Q: What does optB88-vdW give for the (001) surface of LaSbO4 in I41/a (5.8 Å film)?
A: The VBM depth below vacuum is 6.91 eV.

Task: estimate the HSE result for an orthorhombic CdHg4Se3Te2(100) slab in Imm2 (4.5 Å thick).
Answer: VBM depth below vacuum 5.69 eV

Q: What does r²SCAN give for a rhombohedral LiLuTe2(11-20) slab in R-3m (6.3 Å thick)?
A: The VBM depth below vacuum is 4.63 eV.

Q: What does HSE give for a tetragonal strontium hydride fluoride(101) slab in P4/nmm (13.3 Å thick)?
A: The VBM depth below vacuum is 5.36 eV.

Task: estimate the HSE06+D3(BJ) result for a 2D form of monoclinic ZrSnS4 in C2/m (1L).
Answer: VBM depth below vacuum 7.28 eV

Task: estimate the GGA-PBEsol result for a trigonal LiRaFeF6(11-20) slab in P312 (10.6 Å thick).
Answer: VBM depth below vacuum 6.83 eV

Task: estimate the rMGGAC result for a slab model of the (010) surface of thallium(I) fluoride (~9 Å thick).
Answer: VBM depth below vacuum 5.41 eV

Task: estimate the GGA-PBEsol result for a trigonal ZrGe2O6(10-11) slab in P-31m (12.4 Å thick).
Answer: VBM depth below vacuum 7.12 eV

Task: estimate the LAK result for a rhombohedral AlBN2(11-20) slab in R3m (8.5 Å thick).
Answer: VBM depth below vacuum 5.24 eV

Q: What does HSEsol+SOC give for a barite-type TlO4Cl(001) slab (7.5 Å thick)?
A: The VBM depth below vacuum is 8.50 eV.

Task: estimate the GGA-PBEsol result for the (110) surface of YScIn2N4 in P4mm (9.4 Å film).
Answer: VBM depth below vacuum 3.93 eV

Task: estimate the HSEsol result for the (010) surface of Rb2Au2SeTe in Amm2 (3.5 Å film) (remark: doubtful: the cells may differ in a second way, such as a distortion that only some of them made, so their differences needn't come from the stated change).
Answer: VBM depth below vacuum 4.54 eV

Q: What does GGA-PBEsol give for a monoclinic Pb2HgO2Cl2(110) slab in C2/m (3.7 Å thick)?
A: The VBM depth below vacuum is 5.71 eV.

Task: estimate the r²SCAN result for a monoclinic BaAuBiSe3(001) slab in P21/m (9.1 Å thick).
Answer: VBM depth below vacuum 5.25 eV

Task: estimate the HSE result for a rhombohedral neodymium oxyfluoride(0001) slab (13.0 Å thick).
Answer: VBM depth below vacuum 6.63 eV

Q: What does LDA give for the (001) surface of Na3Ca2BiO6 in Fddd (5.0 Å film)?
A: The VBM depth below vacuum is 3.76 eV.

Q: What does r2SCAN+D4+SOC give for a monoclinic BaCuBSe3(001) slab in C2/m (7.1 Å thick)?
A: The VBM depth below vacuum is 4.38 eV.

Q: What does r2SCAN+SOC give for a rhombohedral BaThSb2(11-20) slab in R-3m (4.6 Å thick)?
A: The VBM depth below vacuum is 4.11 eV.

Q: What does HSE give for the (11-20) surface of HgZn2Se2Te in P3m1 (6.3 Å film)?
A: The VBM depth below vacuum is 5.97 eV.

Q: What does r2SCAN+rVV10+SOC give for a rhombohedral InSbSe2(11-20) slab in R-3m (6.2 Å thick)?
A: The VBM depth below vacuum is 3.97 eV.

Q: What does GGA-PBEsol give for the (100) surface of In5N2PAs2 in Imm2 (3.9 Å film)?
A: The VBM depth below vacuum is 5.36 eV.

Q: What does PBEsol+D3(BJ) give for an orthorhombic InGa2As2Sb(100) slab in Imm2 (8.4 Å thick)?
A: The VBM depth below vacuum is 4.74 eV.

Task: estimate the HSE12 result for a monoclinic BaGaTaO5(010) slab in C2/c (9.4 Å thick).
Answer: VBM depth below vacuum 6.24 eV

Q: What does HSE give for the (001) surface of CoPSe in P213 (5.5 Å film)?
A: The VBM depth below vacuum is 5.19 eV.

Task: estimate the r²SCAN result for a 2D form of monoclinic Hf2S2SeTe in Pm (2-layer stack) (remark: doubtful).
Answer: VBM depth below vacuum 5.25 eV

Task: estimate the r²SCAN result for a slab model of the (100) surface of K2NaScF6 (around 12 angstroms thick, outermost fluorine swapped out for hydrogen).
Answer: VBM depth below vacuum 4.97 eV

Task: estimate the r²SCAN result for an orthorhombic MgHgS2(010) slab in Pna21 (8.1 Å thick).
Answer: VBM depth below vacuum 6.41 eV

Task: estimate the r2SCAN+rVV10 result for a perovskite InCrO3(100) slab (8.0 Å thick) (remark: not the ground state).
Answer: VBM depth below vacuum 5.26 eV

Q: What does HISS give for a rhombohedral calcium nitride hydride(11-20) slab in R-3m (7.1 Å thick)?
A: The VBM depth below vacuum is 3.39 eV.

Task: estimate the HSE result for the (001) surface of KLiCu2Cl4 in I222 (12.0 Å film).
Answer: VBM depth below vacuum 6.33 eV

Q: What does r2SCAN+rVV10 give for the (001) surface of KHgS in C2/m (7.1 Å film)?
A: The VBM depth below vacuum is 3.26 eV.

Q: What does r²SCAN give for a neutral bromine-on-yttrium antisite (BrY) in a sheet of yttrium(III) bromide (supercell size: 32 atoms)?
A: The VBM depth below vacuum is 7.03 eV.